First-principles data

crystal, space group, case, method, remark, result
Ca2ScTaO6, "R3, No. 146", "(10-10) facet, against: GaAs", "band alignment (HSE06, as a correction to r²SCAN)", a learned potential puts a cut that couldn't be used 0.14 J/m² lower, HSE06 CBO vs. GaAs 2.65 eV; hole barrier height Φ_h from GaAs (HSE06) 1.73 eV; minimum carrier injection barrier from GaAs at the lowest-energy surface in HSE06 1.73 eV
orthorhombic CaGe2O5, -, (201) facet, "band alignment (HSE06, as a correction to r²SCAN)", -, HSE06 CBO vs. GaAs 0.51 eV; hole barrier height Φ_h from GaAs (HSE06) 3.02 eV; minimum carrier injection barrier from GaAs at the lowest-energy surface in HSE06 0.51 eV
Gd2MgZrO6, "P21/c, No. 14", "(11-2) facet, against: GaAs", "band alignment (HSE06, as a correction to r²SCAN)", -, HSE06 CBO vs. GaAs 2.44 eV; hole barrier height Φ_h from GaAs (HSE06) 2.35 eV; minimum carrier injection barrier from GaAs at the lowest-energy surface in HSE06 2.35 eV
Sc2TiO5, "Cmcm, No. 63", "(110) facet, against: GaAs", "band alignment (HSE06, as a correction to r²SCAN)", -, HSE06 CBO vs. GaAs 1.46 eV; hole barrier height Φ_h from GaAs (HSE06) 2.11 eV; minimum carrier injection barrier from GaAs at the lowest-energy surface in HSE06 1.46 eV
CaZr2O5, "Cmcm, No. 63", "(110) facet, against: GaAs", "band alignment (HSE06, as a correction to r²SCAN)", -, HSE06 CBO vs. GaAs 2.97 eV; hole barrier height Φ_h from GaAs (HSE06) 1.65 eV; minimum carrier injection barrier from GaAs at the lowest-energy surface in HSE06 1.65 eV
Gd2TiO5, "C2/c, No. 15", (310) facet, "band alignment (HSE06, as a correction to r²SCAN)", the crystal distorts in a learned potential, HSE06 CBO vs. GaAs 1.84 eV; hole barrier height Φ_h from GaAs (HSE06) 1.45 eV; minimum carrier injection barrier from GaAs at the lowest-energy surface in HSE06 1.45 eV
Sc2HfO5, "P-1, No. 2", "(211) facet, against: GaAs", "band alignment (HSE06, as a correction to r²SCAN)", about 0.3 eV more on a face of like energy, HSE06 CBO vs. GaAs 2.19 eV
SrGe4O9, "P321, No. 150", (10-10) facet, "band alignment (HSE06, as a correction to r²SCAN)", a learned potential puts a cut that couldn't be used 0.25 J/m² lower, HSE06 CBO vs. GaAs -0.01 eV; hole barrier height Φ_h from GaAs (HSE06) 3.88 eV; minimum carrier injection barrier from GaAs at the lowest-energy surface in HSE06 -0.01 eV